| Formula | Symmetry | Theory | Result |
|---|---|---|---|
| NiPt5Ag2 | I4/mmm | DFT (r2SCAN) | electrons per atom (filled shells, Ni 3d) 8.7; band centre from the Fermi level (filled shells, Ni 3d) -2.16 eV; electrons per atom (filled shells, Pt 5d) 9.0; band centre from the Fermi level (filled shells, Pt 5d) -3.24 eV; electrons per atom (filled shells, Ag 4d) 9.8; band centre from the Fermi level (filled shells, Ag 4d) -4.42 eV |
| Hf3Zn4Ga2 | C2/m | DFT (r2SCAN) | electrons per atom (filled shells, Hf 5d) 3.5; band centre from the Fermi level (filled shells, Hf 5d) -2.24 eV; electrons per atom (filled shells, Zn 3d) 9.9; band centre from the Fermi level (filled shells, Zn 3d) -7.60 eV; electrons per atom (filled shells, Ga 4s) 1.2; band centre from the Fermi level (filled shells, Ga 4s) -7.33 eV |
| Hf4SnC2P | P-6m2 | DFT (r2SCAN) | electrons per atom (filled shells, Hf 5d) 3.0; electrons per atom (filled shells, Sn 5s) 1.4; band centre from the Fermi level (filled shells, Sn 5s) -7.74 eV; electrons per atom (filled shells, Sn 5p) 2.8; band centre from the Fermi level (filled shells, Sn 5p) -3.15 eV; electrons per atom (filled shells, C 2p) 3.3 |
| Tl2Sc2SnS6 | C2/m | r2SCAN+rVV10 | electrons per atom (filled shells, Tl 6s) 1.9; band centre from the valence band top (filled shells, Tl 6s) -4.40 eV; electrons per atom (filled shells, Tl 6p) 0.9; electrons per atom (filled shells, Sc 3d) 1.6; electrons per atom (filled shells, Sn 5s) 1.1; band centre from the valence band top (filled shells, Sn 5s) -8.39 eV |
| SrMnAl9 | P6_3/mmc | DFT (r2SCAN) | electrons per atom (filled shells, Mn 3d) 6.2; band centre from the Fermi level (filled shells, Mn 3d) -1.88 eV; electrons per atom (filled shells, Al 3p) 2.2; band centre from the Fermi level (filled shells, Al 3p) -3.59 eV |
| CaScZn10 | Pmmm | DFT (r2SCAN) | electrons per atom (filled shells, Sc 3d) 2.3; band centre from the Fermi level (filled shells, Sc 3d) -1.56 eV; electrons per atom (filled shells, Zn 3d) 10; band centre from the Fermi level (filled shells, Zn 3d) -7.76 eV |
| CsGaSn2F8 | P-1 | DFT (r2SCAN) | electrons per atom (filled shells, Cs 5p) 5.9; band centre from the valence band top (filled shells, Cs 5p) -6.63 eV; electrons per atom (filled shells, Ga 4s) 0.4; band centre from the valence band top (filled shells, Ga 4s) -7.63 eV; electrons per atom (filled shells, Ga 4p) 0.6; band centre from the valence band top (filled shells, Ga 4p) -5.44 eV |
| Sc3Ir2Ga3 | P-62m | DFT (r2SCAN) | electrons per atom (filled shells, Sc 3d) 1.8; band centre from the Fermi level (filled shells, Sc 3d) -2.43 eV; electrons per atom (filled shells, Ir 5d) 8.1; band centre from the Fermi level (filled shells, Ir 5d) -2.80 eV; electrons per atom (filled shells, Ga 4s) 1.2; band centre from the Fermi level (filled shells, Ga 4s) -6.42 eV |
| Sc5PdAu4 | P4/mmm | DFT (r2SCAN) | electrons per atom (filled shells, Sc 3d) 1.8; band centre from the Fermi level (filled shells, Sc 3d) -2.43 eV; electrons per atom (filled shells, Pd 4d) 9.3; band centre from the Fermi level (filled shells, Pd 4d) -3.56 eV; electrons per atom (filled shells, Au 5d) 9.6; band centre from the Fermi level (filled shells, Au 5d) -5.23 eV |
| SrCaIrO6 | P-31c | DFT (r2SCAN) | electrons per atom (filled shells, Ir 5d) 5.6; band centre from the Fermi level (filled shells, Ir 5d) -6.49 eV; electrons per atom (filled shells, O 2p) 4.9; band centre from the Fermi level (filled shells, O 2p) -2.61 eV |
| YNiGe3 | Cmmm | DFT (r2SCAN) | electrons per atom (filled shells, Y 4d) 2.2; band centre from the Fermi level (filled shells, Y 4d) -2.89 eV; electrons per atom (filled shells, Ni 3d) 8.9; band centre from the Fermi level (filled shells, Ni 3d) -2.61 eV; electrons per atom (filled shells, Ge 4s) 1.4; band centre from the Fermi level (filled shells, Ge 4s) -9.20 eV |
| Ba2NiAuN | P4/mmm | DFT (r2SCAN) | electrons per atom (filled shells, Ba 5p) 6.0; band centre from the Fermi level (filled shells, Ba 5p) -13.99 eV; electrons per atom (filled shells, Ni 3d) 8.7; band centre from the Fermi level (filled shells, Ni 3d) -2.25 eV; electrons per atom (filled shells, Au 5d) 9.8; band centre from the Fermi level (filled shells, Au 5d) -4.84 eV |
| Au3InGa7 | R-3c | DFT (r2SCAN) | electrons per atom (filled shells, Au 5d) 9.5; band centre from the Fermi level (filled shells, Au 5d) -5.46 eV; electrons per atom (filled shells, In 5s) 1.5; band centre from the Fermi level (filled shells, In 5s) -3.60 eV; electrons per atom (filled shells, In 5p) 1.4; band centre from the Fermi level (filled shells, In 5p) -4.22 eV |
| C15H11NS | Cmc21 | r2SCAN+rVV10 | electrons per atom (filled shells, C 2p) 2.7; band centre from the valence band top (filled shells, C 2p) -5.44 eV; electrons per atom (filled shells, H 1s) 0.6; band centre from the valence band top (filled shells, H 1s) -6.48 eV; electrons per atom (filled shells, N 2p) 2.8; band centre from the valence band top (filled shells, N 2p) -6.44 eV |
| C32H16CuF12N8Sb2 | P-1 | r2SCAN+rVV10 | electrons per atom (filled shells, C 2p) 2.6; band centre from the Fermi level (filled shells, C 2p) -5.42 eV; electrons per atom (filled shells, N 2p) 3.6; band centre from the Fermi level (filled shells, N 2p) -4.71 eV; electrons per atom (filled shells, H 1s) 0.7; band centre from the Fermi level (filled shells, H 1s) -6.00 eV |
| CoNi2InB | P4/mmm | DFT (r2SCAN) | electrons per atom (filled shells, Co 3d) 7.9; band centre from the Fermi level (filled shells, Co 3d) -2.30 eV; electrons per atom (filled shells, Ni 3d) 8.8; band centre from the Fermi level (filled shells, Ni 3d) -2.23 eV; electrons per atom (filled shells, In 5s) 1.2; band centre from the Fermi level (filled shells, In 5s) -6.63 eV |
| Fe6GaSi | P4/mmm | DFT (r2SCAN) | electrons per atom (filled shells, Si 3p) 3.2; band centre from the Fermi level (filled shells, Si 3p) -4.81 eV |
| MnCo4Ge6 | I-42m | DFT (r2SCAN) | electrons per atom (filled shells, Ge 4p) 2.8; band centre from the Fermi level (filled shells, Ge 4p) -4.22 eV |
| C12H8Br2CoN4 | P-1 | r2SCAN+rVV10 | electrons per atom (filled shells, H 1s) 0.6; band centre from the valence band top (filled shells, H 1s) -6.62 eV; electrons per atom (filled shells, Br 4p) 5.6; band centre from the valence band top (filled shells, Br 4p) -2.02 eV |
| Ba5In9 | Cmcm | DFT (r2SCAN) | electrons per atom (filled shells, Ba 5p) 5.9; band centre from the Fermi level (filled shells, Ba 5p) -14.10 eV; electrons per atom (filled shells, In 5s) 1.3; band centre from the Fermi level (filled shells, In 5s) -5.44 eV; electrons per atom (filled shells, In 5p) 2.5; band centre from the Fermi level (filled shells, In 5p) -2.03 eV |
| SnV5(PO4)6 | P1 | r2SCAN+U | electrons per atom (filled shells, P 3p) 1.0; band centre from the Fermi level (filled shells, P 3p) -7.14 eV; electrons per atom (filled shells, O 2p) 5.0; band centre from the Fermi level (filled shells, O 2p) -4.93 eV |
| La2Rh3IrGa4 | P-4m2 | DFT (r2SCAN) | electrons per atom (filled shells, Ir 5d) 8.0; band centre from the Fermi level (filled shells, Ir 5d) -2.69 eV; electrons per atom (filled shells, Ga 4s) 1.1; band centre from the Fermi level (filled shells, Ga 4s) -6.88 eV; electrons per atom (filled shells, Ga 4p) 2.0; band centre from the Fermi level (filled shells, Ga 4p) -3.03 eV |
| TiGeVO6 | P42nm | r2SCAN+U | electrons per atom (filled shells, V 3d) 2.9; band centre from the valence band top (filled shells, V 3d) -2.99 eV; electrons per atom (filled shells, O 2p) 4.9; band centre from the valence band top (filled shells, O 2p) -3.29 eV |
| Mo2IrB2 | Pnnm | DFT (r2SCAN) | electrons per atom (filled shells, Mo 4d) 5.1; band centre from the Fermi level (filled shells, Mo 4d) -3.60 eV; electrons per atom (filled shells, Ir 5d) 7.8; band centre from the Fermi level (filled shells, Ir 5d) -3.98 eV; electrons per atom (filled shells, B 2p) 2.5; band centre from the Fermi level (filled shells, B 2p) -5.36 eV |